Calculated properties

* gas-phase oxidative addition TaHCp2 + Si2H6 → TaH(SiH3)2Cp2: r2SCAN-D4 on a saddle from the learned potential OrbMol-v2 (remark: not checked against measurements; DFT didn't confirm this saddle; strong spin-orbit coupling is left out) triplet transition-state electronic energy versus separated reactants 91.7 kJ mol⁻¹
* Si(100)-(2×1):Br with Br–Si–Si–Br dimers, Al atom (in C2H6Al; bonded to 2 C, and to Br of the surface) of reacted AlMe3 (split into C2H6AlBr (with Br from the slab, with no bond to the surface) and CH3 (on Si)), surface concentration Γ = 0.85 nm⁻²: r2SCAN+rVV10 (remark: other products may be lower) aluminum–carbon bond length 1.94 Å, Al–Br bond length to the surface 2.28 Å, height z (z = 0 at the top heavy atom of the adsorbate-free surface) 2.8 Å
* hydroxylated α-cristobalite SiO2(101) (single silanols, 4.9 OH/nm²), band of the O-H stretch of weakly hydrogen-bonded OH bonded to Si (the higher in wavenumber of 2 such; 2 modes per cell) at the reacting site before the step O-H* + SiMe2(NMe2)2 → O-SiMe2(NMe2)* + HNMe2, 1.6 nm² per periodic cell: r2SCAN+rVV10 (remark: such values missed their lab check in r2SCAN+rVV10) intensity-weighted band center in the harmonic approximation 3773 cm⁻¹, ν̃_harm with H replaced by ²H 2748 cm⁻¹
* In-Zn-O in the amorphous phase (In:Zn at. ratio 1:2), Zn atom (bonded to 3 O and 1 H; to 4 O without the defect; 1.63 Å from the defect) at an O vacancy holding one H (charge -1; as H on metal; the missing O was bonded to 3 Zn; nearest metals Zn at 1.7 Å, Zn at 1.7 Å, Zn at 2.8 Å, Zn at 3.1 Å and In at 3.1 Å): HSE06 on r2SCAN geometries (remark: such values missed their lab check; a learned potential made the glass; it may ionize in a larger cell; metals trap two of the electrons, and in HSE06 such forms are almost never as stable as charge +1; includes a lasting rearrangement of the glass) ⁶⁷Zn NMR quadrupolar coupling parameter C_Q 10.1 MHz
* ZrO2 in the monoclinic P21/c phase, Y substituting on 6.25% of cation sites and Cl on 3.12% of anion sites, zero pressure, one Zr30Y2O62Cl2 SQS: LDA (remark: not checked against measurements) shortest pseudocubic lattice parameter 5.108 Å, intermediate pseudocubic lattice parameter 5.219 Å, longest pseudocubic axis 5.248 Å
* a-InGaZnO (In:Ga:Zn = 2:3:1), H atom (neighbours Ga at 1.67 Å (which has 3 O), In at 1.82 Å (3 O); nearest O at 2.62 and 2.67 Å) at an O vacancy holding one H (charge +1; as H on metal; the missing O was bonded to 2 In and 1 Ga; nearest metals Ga at 1.9 Å, In at 1.9 Å, In at 2.5 Å, Ga at 2.9 Å and Zn at 3.0 Å): r2SCAN (remark: such values missed their lab check, which had only other elements; a learned potential made the glass) ²H QCC (C_Q) 0.097 MHz, asymmetry parameter of the nuclear quadrupole interaction 0.09
* rhombohedral perovskite lanthanum aluminate, vanadium at the aluminum position, most stable configuration of each charge state: HSE06 (remark: rough, as the host's stress is far from linear; the supercell may bias an open shell's anisotropy; not checked against measurements) minimum principal component of the elastic dipole tensor for q = 0 (positive = expansive) 6.1 eV, intermediate principal elastic dipole component, charge 0 (sign convention: positive = expansive) 7.8 eV, maximum eigenvalue of the elastic dipole tensor Pij for q = 0 (positive = expansive) 9.6 eV
* α-germanium, sulfur-gallium pair (S_Ge–Ga_Ge), at the measured lattice, charge 0, spin 1/2, about C3v symmetry, nucleus: Ge with 4 Ge at 2.45 to 2.46 Å, 9.78 Å from the atom with the most spin, mean of 3 alike: DD-PBE0 on HSE06 geometries (remark: the cell is far too small for this state; sensitive to the k-mesh; rough, as it's sensitive to the k-mesh; the isotropic part lacks core polarization) isotropic component of the germanium-73 hyperfine tensor -8.19 MHz, uniaxial part (A∥ − A_iso)/2 of the Ge-73 hyperfine tensor -0.12 MHz
* uncovered (111) face of palladium, surface Pd atom (bonded to 9 Pd, and to Si of the adsorbate; level with the adsorbate-free surface's top heavy atom; one of 2 alike) beside reacted SiHCl3 (split into Cl3Si (on Pd) and H (on Pd)), surface concentration Γ = 0.95 nm⁻²: r2SCAN ΔSCF on r2SCAN+rVV10 geometries (remark: its lab check passed, but had no case like this; other products may be lower) Pd 3d5/2 binding energy (referenced to the Fermi level, calibrated to one measured line) 335.43 eV, Pd 3d5/2 CLS relative to the substrate component 0.35 eV, ΔBE_initial(Pd 3d5/2) vs. substrate peak -0.13 eV, screening component of the substrate-referenced palladium 3d5/2 binding-energy shift 0.48 eV
* orthorhombic molybdenum mononitride (Pnma), lithium diffusion by exchange with a vacancy, Mo-site substitution plus Mo vacancy, b < c < a cell convention: r2SCAN (remark: a structure wasn't relaxed in its final electronic state) Q_Bader(Li), lowest-energy state 0.88 e, local magnetic moment on Li in the most stable configuration 0 Bohr magnetons, defect relaxation volume in the ground state -7.1 Å^3, nearest lithium-nitrogen separation in the lowest-energy state 2.12 Å, nearest lithium-molybdenum separation in the lowest-energy state 2.74 Å
* ZrO2 glass, reaction Zr-O + H2S → Zr-SH + H-O of one molecule with one Zr-O bond, at the barrier top, for one 2.01 Å bond chosen for a low TS, joining the attacked Zr (6 O neighbours) and the leaving O (3 Zr neighbours, at 99° and 151° to the bond): r2SCAN+rVV10 (remark: a learned potential made the glass; other bonds change too; the highest of 2 saddles; the attacked bond doesn't fully break; a higher saddle may lie on the way) net Bader charge of the zirconium atom under attack 2.62 e, net Bader charge on the departing O -1.30 e, net Bader charge on the reacting molecule's S -0.27 e, Bader charge on the transferred H atom 0.18 e
* cubic yttrium oxide, nitrogen-calcium pair (N_O–Ca_Y), charge +2, spin 1, on the Y site with 6 O at a mean 2.28 Å, about C1 symmetry, nucleus: Y with 5 O at 2.13 to 2.28 Å and 1 N at 2.67 Å, 2.67 Å from the atom with the most spin: r2SCAN on HSE06 geometries (remark: the isotropic part lacks core polarization) ⁸⁹Y isotropic hyperfine coupling constant -2.98 MHz, axial component b of the ⁸⁹Y hyperfine tensor (where A∥ = a + 2b) -1.23 MHz
* bare β-Si3N4(10-10), N atom (in C2H6N; bonded to 2 C, and to Si of the surface) of reacted Hf(NMe2)4 (split into C6H17HfN3 (on N and Si), H (on N) and C2H6N (on Si)), coverage 0.76 per nm²: r2SCAN on r2SCAN+rVV10 geometries (remark: other products may be lower) Bader charge on N in the ground state -1.58 e, atoms-in-molecules (AIM) charge on N with the core vacancy present and its charge counted -1.34 e, gain in QTAIM electron population of the adsorbate due to the core hole (exaggerates the charge transfer) 0.20
* uncovered (111) face of iridium, C atom (in C5H7O2; bonded to O and 2 C; one of 2 alike) of the adsorbed product of the step Cu(acac)2 → Cu(acac)* + acac*, surface concentration Γ = 0.98 nm⁻²: PBEsol ΔSCF on r2SCAN+rVV10 geometries (remark: its lab check passed, but had no case like this; the product may have lower forms) C 1s binding energy (referenced to the Fermi level, calibrated to one measured line) 285.61 eV
* reaction TiCl4* → TiCl3* + Cl* on Al-terminated γ-TiAl(110) precovered with 8.8 Cl per nm², slab cell with a surface area of 1.37 nm²: RPBE//rev-vdW-DF2 (remark: the layer has a lower arrangement that the search missed; the surface itself rearranges; the layer rearranges into a higher form than its reference, and a lower one may exist; the search may have missed a lower arrangement of the layer; may include a further rebuilding of the surface; the layer is metastable; only an estimate, as no saddle converged) ETS relative to the gas-phase reactant 4.75 eV
* H interstitial near where HfO2 meets the (0001) face of GaN, 5.1 Å inside GaN from interface 2, where its N face (000-1) meets HfO2, charge +1 geometry bonded to 1 N, charge -1 geometry bonded to 3 Ga: HSE06 (remark: one site in one model; one charge is only metastable; this method missed its lab check; includes rebonding) position of the vertical 0 → +1 level above the top of the valence band of GaN 0.00 eV, Franck-Condon relaxation energy in charge state +1 after the vertical transition from 0 4.27 eV, mass-weighted displacement ΔQ between charge states +1 and 0 12.0 amu^½ Å